Relaxed structures from a DFT study of CH3CHI adsorbed on Ru(0001) precovered with 1.3 hfac per nm²

They can include metastable forms and reference structures, such as a clean host or a free molecule. Learned potentials proposed many of the starting structures, and made any amorphous part.

A slab (C12F12H6IO4Ru100), relaxed in rev-vdW-DF2 with the first 50 atoms held:
135
Lattice="13.5531 0 0 -6.7765 11.7373 0 0 0 25" pbc="T T F"
Ru 0 1.565 6
Ru 2.711 1.565 6
Ru 5.421 1.565 6
Ru 8.132 1.565 6
Ru 10.842 1.565 6
Ru -1.355 3.912 6
Ru 1.355 3.912 6
Ru 4.066 3.912 6
Ru 6.777 3.912 6
Ru 9.487 3.912 6
Ru -2.711 6.26 6
Ru 0 6.26 6
Ru 2.711 6.26 6
Ru 5.421 6.26 6
Ru 8.132 6.26 6
Ru -4.066 8.607 6
Ru -1.355 8.607 6
Ru 1.355 8.607 6
Ru 4.066 8.607 6
Ru 6.776 8.607 6
Ru -5.421 10.955 6
Ru -2.711 10.955 6
Ru 0 10.955 6
Ru 2.711 10.955 6
Ru 5.421 10.955 6
Ru 1.355 0.782 8.138
Ru 4.066 0.782 8.138
Ru 6.777 0.782 8.138
Ru 9.487 0.782 8.138
Ru 12.198 0.782 8.138
Ru 0 3.13 8.138
Ru 2.711 3.13 8.138
Ru 5.421 3.13 8.138
Ru 8.132 3.13 8.138
Ru 10.843 3.13 8.138
Ru -1.355 5.477 8.138
Ru 1.355 5.477 8.138
Ru 4.066 5.477 8.138
Ru 6.777 5.477 8.138
Ru 9.487 5.477 8.138
Ru -2.711 7.825 8.138
Ru 0 7.825 8.138
Ru 2.711 7.825 8.138
Ru 5.421 7.825 8.138
Ru 8.132 7.825 8.138
Ru -4.066 10.172 8.138
Ru -1.355 10.172 8.138
Ru 1.355 10.172 8.138
Ru 4.066 10.172 8.138
Ru 6.777 10.172 8.138
Ru 5.41 1.565 10.244
Ru -2.709 6.245 10.245
Ru -0.002 1.57 10.26
Ru 2.704 1.564 10.261
Ru 8.125 1.568 10.265
Ru 10.842 1.554 10.281
Ru -1.335 3.915 10.264
Ru 1.362 3.92 10.263
Ru 4.072 3.925 10.275
Ru 6.777 3.905 10.276
Ru 9.482 3.903 10.296
Ru 8.127 6.25 10.266
Ru 0.004 6.26 10.273
Ru 2.71 6.271 10.284
Ru 5.431 6.263 10.284
Ru -4.062 8.613 10.256
Ru -1.357 8.603 10.28
Ru 1.362 8.603 10.291
Ru 4.069 8.611 10.288
Ru 6.786 8.605 10.282
Ru -2.702 10.947 10.265
Ru 0.005 10.948 10.283
Ru 2.721 10.945 10.286
Ru 5.422 10.943 10.285
Ru -5.43 10.952 10.274
Ru 1.378 0.818 12.309
Ru 4.028 0.823 12.304
Ru 9.452 0.801 12.348
Ru 2.735 3.139 12.319
Ru 10.891 3.142 12.341
Ru -1.345 5.498 12.318
Ru 1.373 5.502 12.334
Ru 4.044 5.501 12.331
Ru 9.537 5.485 12.303
Ru 0.031 7.804 12.339
Ru 2.723 7.829 12.347
Ru 5.417 7.812 12.342
Ru 1.36 10.148 12.335
Ru 4.067 10.165 12.334
Ru 6.728 0.752 12.374
Ru 12.182 0.778 12.36
Ru 0.063 3.147 12.393
Ru 5.365 3.124 12.408
Ru 8.183 3.154 12.447
Ru 6.805 5.447 12.361
Ru -2.682 7.796 12.371
Ru 8.143 7.805 12.386
Ru -1.404 10.169 12.358
Ru 6.829 10.166 12.357
Ru -4.064 10.261 12.438
O 8.642 1.79 14.095
O 7.285 4.258 14.092
O -2.648 9.919 14.119
O -5.499 9.959 14.122
C 7.403 1.206 14.337
C 6.22 2.051 14.443
C 6.143 3.505 14.358
C -2.774 8.557 14.358
C 8.16 8.604 14.385
C 0.152 3.087 14.477
C -4.099 7.955 14.464
I 11.661 2.053 14.722
H 1.232 1.219 14.848
H 5.383 1.585 14.966
H -0.075 4.044 14.973
H 9.439 6.983 14.96
F 5.841 8.325 14.992
F 1.562 10.833 15.032
F 4.846 5.394 15.111
F -0.481 8.344 15.061
C 1.142 2.25 15.248
H 2.135 2.719 15.157
C 7.508 0.12 15.403
C -1.773 8.066 15.399
C 7.136 8.152 15.419
C 5.302 4.158 15.451
F -1.853 6.723 15.593
F 7.277 6.854 15.749
F -0.465 11.315 15.705
F 4.213 3.411 15.773
H 0.906 2.177 16.324
F 8.031 0.627 16.549
F 6.028 4.308 16.584
F -1.99 8.658 16.599
F 7.251 8.883 16.553

A slab (C12F12H6IO4Ru100), relaxed in rev-vdW-DF2 with the first 50 atoms held:
135
Lattice="13.5531 0 0 -6.7765 11.7373 0 0 0 25" pbc="T T F"
Ru 0 1.565 6
Ru 2.711 1.565 6
Ru 5.421 1.565 6
Ru 8.132 1.565 6
Ru 10.842 1.565 6
Ru -1.355 3.912 6
Ru 1.355 3.912 6
Ru 4.066 3.912 6
Ru 6.777 3.912 6
Ru 9.487 3.912 6
Ru -2.711 6.26 6
Ru 0 6.26 6
Ru 2.711 6.26 6
Ru 5.421 6.26 6
Ru 8.132 6.26 6
Ru -4.066 8.607 6
Ru -1.355 8.607 6
Ru 1.355 8.607 6
Ru 4.066 8.607 6
Ru 6.776 8.607 6
Ru -5.421 10.955 6
Ru -2.711 10.955 6
Ru 0 10.955 6
Ru 2.711 10.955 6
Ru 5.421 10.955 6
Ru 1.355 0.782 8.138
Ru 4.066 0.782 8.138
Ru 6.777 0.782 8.138
Ru 9.487 0.782 8.138
Ru 12.198 0.782 8.138
Ru 0 3.13 8.138
Ru 2.711 3.13 8.138
Ru 5.421 3.13 8.138
Ru 8.132 3.13 8.138
Ru 10.843 3.13 8.138
Ru -1.355 5.477 8.138
Ru 1.355 5.477 8.138
Ru 4.066 5.477 8.138
Ru 6.777 5.477 8.138
Ru 9.487 5.477 8.138
Ru -2.711 7.825 8.138
Ru 0 7.825 8.138
Ru 2.711 7.825 8.138
Ru 5.421 7.825 8.138
Ru 8.132 7.825 8.138
Ru -4.066 10.172 8.138
Ru -1.355 10.172 8.138
Ru 1.355 10.172 8.138
Ru 4.066 10.172 8.138
Ru 6.777 10.172 8.138
Ru 5.412 1.567 10.247
Ru 10.839 1.546 10.278
Ru 0 1.554 10.263
Ru 2.703 1.569 10.263
Ru 8.128 1.572 10.263
Ru -1.338 3.917 10.272
Ru 1.365 3.917 10.28
Ru 4.071 3.916 10.279
Ru 6.772 3.908 10.27
Ru 9.476 3.921 10.296
Ru -2.697 6.266 10.27
Ru 0.003 6.263 10.268
Ru 2.711 6.261 10.287
Ru 5.425 6.26 10.278
Ru 8.125 6.257 10.283
Ru -4.068 8.605 10.272
Ru -1.352 8.621 10.252
Ru 1.363 8.599 10.278
Ru 4.074 8.61 10.289
Ru 6.772 8.611 10.284
Ru -5.421 10.945 10.281
Ru 5.425 10.934 10.272
Ru -2.716 10.952 10.259
Ru 0.009 10.953 10.259
Ru 2.718 10.954 10.278
Ru 1.378 0.741 12.327
Ru 4.035 0.76 12.311
Ru 2.741 3.126 12.328
Ru 10.88 3.084 12.316
Ru 4.037 5.492 12.331
Ru 9.57 5.506 12.335
Ru 2.748 7.846 12.34
Ru 5.429 7.813 12.336
Ru 8.11 7.843 12.333
Ru 6.788 10.149 12.338
Ru -4.058 10.174 12.333
Ru -1.363 10.215 12.317
Ru 1.365 10.152 12.326
Ru 4.062 10.155 12.335
Ru 6.729 0.741 12.368
Ru 12.179 0.741 12.358
Ru 9.438 0.802 12.351
Ru 0.072 3.058 12.371
Ru 5.363 3.123 12.422
Ru 8.181 3.16 12.443
Ru -1.346 5.428 12.43
Ru 1.355 5.462 12.365
Ru 6.816 5.463 12.354
Ru -2.716 7.882 12.388
Ru 0.024 7.903 12.399
O 8.608 1.841 14.091
O 7.292 4.3 14.086
O -2.753 5.66 14.098
O 0.046 5.694 14.057
C 7.362 1.262 14.328
C -2.664 7.028 14.343
C -0.046 7.05 14.347
C 6.183 2.124 14.437
C 0.214 2.853 14.448
C 6.141 3.573 14.36
C -1.361 7.674 14.447
H 1.201 0.902 14.683
I 11.654 2.012 14.717
H 5.347 1.667 14.971
H 0.105 3.821 14.958
F 8.592 7.17 15.045
H -1.367 8.629 14.977
H 2.168 2.342 15.118
F 4.909 5.514 15.086
F 2.235 7.207 15.11
C 1.153 1.911 15.156
F 1.707 11.093 15.221
C 7.469 0.227 15.439
C 5.297 4.257 15.433
C -3.677 7.471 15.396
C 0.931 7.399 15.466
F -3.626 8.805 15.627
F -0.454 11.252 15.591
F 4.167 3.558 15.718
F 0.808 8.674 15.879
H 0.901 1.751 16.22
F 0.712 6.596 16.541
F 7.724 0.826 16.633
F 5.999 4.373 16.584
F -3.446 6.845 16.575
